DFT results

Calculations on tetragonal Tl2Cu2Se3 (#139) with isotropic Eliashberg theory in PBEsol yield a superconducting transition temperature from isotropic Eliashberg theory of 1.0 K.

With DFT (PBE), we obtain for Sc2BNH (R-3m) a ΔEf of -1.20 eV per atom.

With r²SCAN, for the best-conducting or the mean polarisation, we obtain for cubic SrCa3Pt (#221) a first plasmon energy Ep (best-conducting or mean polarisation) of 4.63 eV.

Calculations on Cd3MnS4 (P3m1) with r²SCAN+rVV10 yield an average volume per atom of 24.1 Å3/atom.